| Formula | System | Functional | Remark | Result |
|---|---|---|---|---|
| single Si vacancy in the near-interface region of SiO<sub>2</sub> on (111)-oriented Si | 0.7 Å into Si from interface 2, site bonded to 1 O and 3 Si | HISS | one site in one model; not converged with the cell's size; the same calculation in HSE06 missed its lab check | effective Hubbard correlation energy U of the defect at charge 0 0.94 eV; effective Hubbard correlation energy U of the defect at charge -1 0.70 eV |
| In vacancy near the In-terminated InAs(001)/HfO<sub>2</sub> interface | 6.7 Å into the InAs from interface 2, the lower cation-terminated (001) face of InAs against HfO2, at a site bonded to 4 As | HISS | one site in one model; a broken-symmetry spin state; the same calculation in HSE06 missed its lab check | effective Hubbard correlation energy U of the defect at charge -2 0.39 eV |